| Compound | Space group | Case | Theory | Remark | Result |
|---|---|---|---|---|---|
| SiC | P63mc | 4H polytype, in shear on (10-10) along [0001], other stresses relaxed | r²SCAN | - | strain energy at 21% shear strain 233.6 meV per atom; strain energy at 24.5% shear strain 310.6 meV per atom; strain energy at 28% shear strain 393.5 meV per atom; strain energy at 29.8% shear strain 435.4 meV per atom |
| layered hexagonal phase of ZnO with a beryllium cation fraction of 4.17%, constrained to stay flat | - | stress-free, Zn$_{46}$Be$_{2}$O$_{48}$ SQS supercell, one configuration | r2SCAN+rVV10 | - | mean net Bader charge of Zn 1.31 e; mean net Bader charge of Be 1.77 e; mean net Bader charge of O -1.33 e |
| P21/c ZrO$_{2}$ with 12.5% of the cations replaced by In and 12.5% by Ta | - | stress-free, Zr$_{24}$In$_{4}$Ta$_{4}$O$_{64}$ SQS supercell, one configuration | r2SCAN+rVV10 | - | monoclinic β angle 98.8 °; volume per cation 34.72 Å3 |
| silanol-terminated alpha-cristobalite SiO$_{2}$ (101) surface, 4.9 OH nm⁻², all single silanols | - | etch step (*O)2SiF2 + CF2(g) → (*O)SiF2-CF2-*O (CF2 inserting into the Si-O back bond; once the site has reacted with 1 HF), surface area of 1.63 nm² per cell | ωB97M-V//r2SCAN+rVV10 | r2SCAN+rVV10 missed its lab check on barriers | energy barrier from the adsorbed state 0.79 eV; transition state energy with respect to the separated reactants 0.45 eV; barrier height for the reverse reaction 1.25 eV |
| amorphous In-Ga-Zn oxide (In:Ga:Zn = 3:2:1) | - | O atom (bonded to 1 In, 1 Ga and 1 Zn; 2.70 Å from the defect) at an O vacancy holding one H (charge -1; as H on metal; the missing O was bonded to 2 In and 2 Ga; nearest metals Ga at 2.0 Å, In at 2.1 Å, In at 2.2 Å, Ga at 2.2 Å and In at 3.5 Å) | LAK on r2SCAN geometries | such values missed their lab check; a learned potential made the glass; metals trap two of the electrons, and in HSE06 such forms are almost never as stable as charge +1 | ¹⁷O quadrupolar coupling constant C_Q 3.70 MHz |
| monoclinic HfO2 | P21/c | P on O's site, on the O site with 3 Hf neighbours at a mean 2.08 Å, net spin 0 μB at charge +5 and 1 μB at charge +4, in a metastable form at charge +4 | HISS | it has rearranged away from the named sites; one charge is never the lowest (negative U); an unsure charge correction; the host also self-traps holes; such values missed their lab check | vertical PL energy, valence band hole captured by the defect at q = +4 1.00 eV; vertical valence-band-to-defect transition energy, initial charge +5 5.25 eV |
| Pd$_{2}$Al$_{3}$ | P$\bar{3}$m1, no. 164 | hop of a host Al atom into an adjacent Al vacancy, initial site Al 1a, final site Al 2d, hop distance 3.05 Å, jump vector [0.33, 0.67, -0.35] in crystal coordinates | LAK + a wind-force scattering model | the same calculation in r2SCAN missed its lab check; its sign is often wrong in transition metals | K (= Z*$_{w}$·ρ, j ∥ jump direction, negative along the electron flow) -104 μΩ·cm |
| glassy Si$_{2}$N$_{2}$O | - | one He atom | r2SCAN on r2SCAN+rVV10 geometries | not checked against measurements; a learned potential made the glass | solution energy E$_{sol}$ at the lowest-energy site (gas-phase reference, negative = bound, median over 5 simulation cells) 0.06 eV |
| Ru(EtCp)2 adsorbed on Ru(0001) precovered with 3.8 NH per nm² | - | 1.59 nm² cell | r2SCAN+rVV10//rev-vdW-DF2 | the same calculation in rev-vdW-DF2 missed its lab check on clean surfaces | E$_{ad}$ (negative = bound) -1.32 eV; weakening of adsorption relative to the clean surface (positive if weaker) 0.51 eV |
| amorphous Al$_{2}$O$_{3}$ with 7.2 OH/nm² | - | reaction C5HF6O2* + H2 → Hhfac + H* at a full inhibitor layer of hexafluoroacetylacetone (enol) (bound by Hhfac + OH* → C5HO2F6* + H2O; 2.7 per nm²), A = 1.11 nm², P = 10 Pa | transition-state theory on optB88-vdW//r2SCAN+rVV10 | r2SCAN+rVV10 missed its lab check on layers' densities and losses; one patch of a glass that a learned potential made; the slab has a lower form | common logarithm of the rate coefficient for the reverse process (per second) at 250 °C 12.4; Arrhenius activation energy for desorption of the gaseous product at 250 °C 0.68 eV; decadic logarithm of the rate constant for release of the gaseous product from the surface in s⁻¹ at 250 °C 11.4; log10 of the reactive sticking coefficient at 250 °C -21.1 |
| amorphous 1:2:1 indium-gallium-zinc oxide | - | O atom (bonded to 2 Ga and 1 Zn; 3.15 Å from the defect) at interstitial H (charge +1; as a hydroxyl; nearest metals Ga at 2.4 Å, Ga at 2.4 Å, Ga at 2.7 Å, Ga at 2.8 Å and Ga at 3.2 Å) | LAK on r2SCAN geometries | such values missed their lab check; a learned potential made the glass; includes a lasting rearrangement of the glass | ¹⁷O quadrupolar coupling constant C_Q 2.72 MHz |
| H$_{2}$S adsorbed on the clean NiO(100) surface | - | molecularly adsorbed at 0.73 per nm² | HSE06-D3//r2SCAN+rVV10 | not checked against measurements; no Hubbard U | energy of adsorption, negative when adsorption is favorable -0.61 eV |
| TaCl$_{5}$ on Ir(111) bearing a (2×2) quarter layer of O at fcc sites | - | molecularly adsorbed at 0.98 per nm² | vdW-DF2 | not checked against measurements; at best metastable, as a reacted form is lower in r2SCAN+rVV10; a bond of the surface opens | energy of adsorption, negative when adsorption is favorable -1.92 eV |
| amorphous InGaZnO$_{4}$ with one added Tl atom | - | charge state q = +3, lowest-energy site per supercell, averaged over supercells | r²SCAN | a learned potential made the glass | Q$_{B}$(Tl) 1.58 e; total magnetic moment 0 μ_B |
| low-density amorphous InGaZnO$_{4}$ (5.53 g/cm³) | - | Zn atom (bonded to 4 O; 3.78 Å from the defect) at an O vacancy holding one H (charge -1; as H on metal; the missing O was bonded to 1 In and 2 Ga; nearest metals Ga at 1.6 Å, In at 2.1 Å, Ga at 2.5 Å, Zn at 3.4 Å and In at 3.5 Å) | LAK on r2SCAN geometries | such values missed their lab check; a learned potential made the glass; metals trap two of the electrons, and in HSE06 such forms are almost never as stable as charge +1; includes a lasting rearrangement of the glass | ⁶⁷Zn NQCC (C_Q) 18.3 MHz |
| bare W(110) surface | - | tetrakis(tert-butoxo)hafnium adsorbed on a full inhibitor layer of butanal (bound by butanal → C4H7O* + ½ H2; 4.0 per nm²), less one molecule per cell,, A = 1.48 nm² per cell | r2SCAN+rVV10 | not checked against measurements | adsorption energy of the intact molecule, negative when bound -1.15 eV |